| compound | symmetry | theory | remark | energy of mixing from BaSiO3 and BaGeO3 in the R-3m structure [meV/atom] |
|---|---|---|---|---|
| Ba<sub>3</sub>SiGe<sub>2</sub>O<sub>9</sub> | R-3m | AM05 | doubtful: it includes the strain energy of another functional's geometry | -19.22 |